Computed values

At the DFT-r2SCAN level, L21 TiMnCo₂ (remark: doubtful) shows a magnetization M of 1.25 μ_B/atom.
At the N12 level, InTiAg₂O₄ in C2/m (at the lattice parameters of Ag₂CrInO₄) shows a magnetization M of 0.00 μ_B/atom.
At the r²SCAN+D3(BJ) level, Ti3Zn2In in Cmmm shows a magnetization M of 0.49 μ_B/atom.
According to DFT-r2SCAN, Ba3NiO4 in R-3c (+2.4% uniaxial strain along [11-20]) has a magnetization M of 0.25 μ_B/atom.
At the DFT-PBEsol level, Co₃Si in Pm3̄m shows a magnetization M of 0.29 μ_B/atom.
At the DFT-PBEsol level, paramontroseite VO₂ shows a magnetization M of 0.33 μ_B/atom.
According to DFT-HSE06, ZrMnCu₂Se₄ in Fmm2 has a magnetization M of 0.00 μ_B/atom.
According to DFT-PBEsol, CrSe₂ in Pa3̄ has a magnetization M of 0.70 μ_B/atom.